According to one-shot HSE06 on r²SCAN+rVV10 orbitals and geometries, a free-standing (001) film of 6 cation layers cut from tetragonal (P42/nmc) ZrO2 (indexed on a 3.6 × 3.6 × 5.2 Å cell, with 1 × (O replaced by NH) on each face per 26 Å² cell) (remark: not checked against measurements; sensitive to the arrangement of H; the k-mesh can miss a band edge) has an ionisation energy (mean of both faces) of 6.31 eV, an EA (average of both surfaces) of 2.30 eV and a computed energy gap (counting any surface states) of 4.01 eV.

At the one-shot HSE06 on r²SCAN+rVV10 orbitals and geometries level, an unsupported 8-cation-layer Hf$_{0.5}$Zr$_{0.5}$O$_{2}$ (001) slab cleaved from the monoclinic P21/c phase (alternately stacked hafnium and zirconium planes, uncoated) (remark: not checked against measurements; the k-mesh can miss a band edge) shows a higher of the two faces' vacuum levels minus the valence band edge energy of 8.07 eV, an IE (lower-E$_{vac}$ face) of 7.90 eV, an electron affinity of the surface with the higher vacuum level of 3.06 eV, an electron affinity (E$_{vac}$ − E$_{C}$), lower-E$_{vac}$ surface of 2.89 eV and a computed energy gap (counting any surface states) of 5.01 eV.

At the r²SCAN+rVV10 level, a free-standing (10-10) film of 5 cation layers cut from wurtzite (P63mc) AlN (bare) (remark: the same calculation in HSE06 missed its lab check; the k-mesh can miss a band edge) shows an IP (bulk VBM, average of both sides) of 6.40 eV.

At the r²SCAN+rVV10 level, free-standing α-Al$_{2}$O$_{3}$ in the corundum structure (R$\bar{3}$c, (01$\bar{1}$2) slab, thickness = 10 cation layers) (indexed with a = 4.8 Å, b = 4.8 Å, c = 13.0 Å, no adsorbates) (remark: the same calculation in HSE06 missed its lab check; the k-mesh can miss a band edge) shows an IP (bulk VBM, average of both sides) of 7.33 eV.

At the r²SCAN+rVV10 level, a freestanding ZnO thin film with (11$\bar{2}$0) orientation and 10 cation layers derived from the wurtzite structure (P63mc) (29 Å² surface cell, 1 NH$_{3}$ added to each of the top and bottom faces) (remark: the same calculation in HSE06 missed its lab check; sensitive to the arrangement of H; the k-mesh can miss a band edge) shows an IP (bulk VBM, average of both sides) of 4.31 eV.

At the HSE06 on r²SCAN+rVV10 geometries level, a free-standing (101) slab of polar orthorhombic (Pca21) HfO$_{2}$ with 4 cation layers (c as polar axis, F⁻ bound to the positive polar surface and F on O sites of the negative one, areal density 1 per 36 Å² each) (remark: this method missed its lab check; the k-mesh can miss a band edge) shows a bulk-referenced ionization potential of the positively polarized surface of 8.04 eV and an ionization energy from the bulk VBM at the negative polar surface of 8.75 eV.

According to r²SCAN+rVV10, a freestanding anatase (I41/amd) TiO$_{2}$ (100) slab with 8 cation layers (10 adsorbed H$_{2}$O per face in a 2×1 cell (72 Å²)) (remark: not checked against measurements; some molecules are loosely bound and turn easily; sensitive to the arrangement of H; the k-mesh can miss a band edge) has an ionisation energy (mean of both faces) of 6.41 eV, an EA (average of both surfaces) of 3.65 eV and a computed energy gap (counting any surface states) of 2.75 eV.

At the r²SCAN+rVV10 level, an unsupported 6-cation-layer HfO$_{2}$ ($\bar{1}$11) slab cleaved from the monoclinic P21/c phase (bare, doped with 1 Si for Hf per 44 Å² cell, dopants in the middle layers) (remark: not checked against measurements; the k-mesh can miss a band edge) shows a higher of the two faces' vacuum levels minus the valence band edge energy of 6.87 eV, an IE (lower-E$_{vac}$ face) of 6.80 eV, an electron affinity of the surface with the higher vacuum level of 2.60 eV, an electron affinity (E$_{vac}$ − E$_{C}$), lower-E$_{vac}$ surface of 2.52 eV and a computed energy gap (counting any surface states) of 4.27 eV.

At the one-shot HSE06 on r²SCAN+rVV10 orbitals and geometries level, an isolated slab of 16 cation layers cleaved from bulk rutile SnO$_{2}$ (P42/mnm) along the (001) plane (clean slab) (remark: this method missed its lab check; the k-mesh can miss a band edge) shows an IP (bulk VBM, average of both sides) of 7.47 eV.

According to one-shot HSE06 on r²SCAN+rVV10 orbitals and geometries, free-standing α-Ga$_{2}$O$_{3}$ in the corundum structure (R$\bar{3}$c, (0001) slab, thickness = 4 cation layers) (indexed with a = 5.0 Å, b = 5.0 Å, c = 13.4 Å, no adsorbates) (remark: this method missed its lab check; the k-mesh can miss a band edge) has an IP (bulk VBM, average of both sides) of 7.89 eV.

At the r²SCAN+rVV10 level, a free-standing (0001) film of 8 cation layers cut from layered hexagonal (P63/mmc) GaN (indexed with a = 3.3 Å, b = 3.3 Å, c = 4.7 Å, no adsorbates) (remark: not checked against measurements; the k-mesh can miss a band edge) shows an ionisation energy (mean of both faces) of 5.30 eV, an EA (average of both surfaces) of 3.23 eV and a computed energy gap (counting any surface states) of 2.07 eV.